Calculated properties

O interstitial in the interfacial region of amorphous Al₂O₃ on the (2̄01) surface of β-Ga₂O₃, 0.7 Å into the β-Ga2O3 from interface 1, bonded to 3 Ga at charge +1, bonded to 3 Ga at charge -2 by HSE06 (remark: one site in one model; a metastable level; the defect moves or rebonds away from this site; its depth differs with its charge; this method missed its lab check; includes rebonding) => vertical level above valence band of β-Ga2O3 (charge -1 to 0) 0.75 eV, relaxation energy after the vertical transition (charge -1 to 0) 3.13 eV, mass-weighted displacement ΔQ between the charge states (0/-1) 14.9 amu^½ Å